Calculated properties

r2SCAN, against HSE06's band edges run on CaFe2O4-type SrIn2O4, In-site Fe (Fe_In) finished: donor depth below Ec = 1.99 eV, ionisation energy of the defect's deepest level with respect to the closer band edge = 1.47 eV
r2SCAN, against HSE06's band edges run on B7 Mg1 (Imma, No. 74), Mn interstitial (Mn_i) finished: donor depth below Ec = 0.42 eV, ionisation energy of the defect's deepest level with respect to the closer band edge = 0.98 eV
a hydrogen-like model (on r2SCAN's band mass) run on Ca6 O1 Sn2 (Fm-3m, No. 225), Cu interstitial (Cu_i) (remark: a hydrogen-like estimate) finished: donor depth below Ec = 0.00 eV, ionisation energy of the defect's deepest level with respect to the closer band edge = 0.00 eV
r2SCAN, against HSE06's band edges run on Cu4Mo5O17 (P-1), As on O's site finished: donor depth below Ec = 0.70 eV, acceptor level position above Ev = 1.48 eV, ionisation energy of the defect's deepest level with respect to the closer band edge = 0.70 eV
a hydrogen-like model (on r2SCAN's band mass) run on zinc blende CdSe, Na interstitial (Na_i) (remark: a hydrogen-like estimate) finished: donor depth below Ec = 0.01 eV, ionisation energy of the defect's deepest level with respect to the closer band edge = 0.01 eV
r2SCAN+rVV10, against HSE06's band edges run on Te1 Zn1 (P6_222, No. 180), H interstitial (H_i) finished: donor depth below Ec = 0.54 eV, acceptor level position above Ev = 0.90 eV, ionisation energy of the defect's deepest level with respect to the closer band edge = 0.54 eV
r2SCAN, against HSE06's band edges run on BaTi6O13 (P-1), Pt on Ti's site finished: donor depth below Ec = 2.91 eV, acceptor level position above Ev = 3.44 eV, ionisation energy of the defect's deepest level with respect to the closer band edge = 1.40 eV
r2SCAN, against HSE06's band edges run on triclinic CaSi2O5, Mg interstitial (Mg_i) finished: donor depth below Ec = 2.03 eV, ionisation energy of the defect's deepest level with respect to the closer band edge = 2.03 eV
r2SCAN, against HSE06's band edges run on Al2 O4 Sn1 (Ama2, No. 40), F interstitial (F_i) finished: donor depth below Ec = 3.06 eV, acceptor level position above Ev = 1.62 eV, ionisation energy of the defect's deepest level with respect to the closer band edge = 1.62 eV
r2SCAN, against HSE06's band edges run on chalcopyrite BeSnP2, F interstitial (F_i) finished: donor depth below Ec = 0.94 eV, acceptor level position above Ev = 0.70 eV, ionisation energy of the defect's deepest level with respect to the closer band edge = 0.70 eV
r2SCAN, against HSE06's band edges run on Ga6 O14 Sr5 (P2_1/c, No. 14), Ga-site vanadium finished: donor depth below Ec = 1.23 eV, ionisation energy of the defect's deepest level with respect to the closer band edge = 2.28 eV
r2SCAN, against HSE06's band edges run on Bi1 O6 Y3 (R-3, No. 148), Ni interstitial (Ni_i) finished: donor depth below Ec = 2.22 eV, acceptor level position above Ev = 2.27 eV, ionisation energy of the defect's deepest level with respect to the closer band edge = 1.62 eV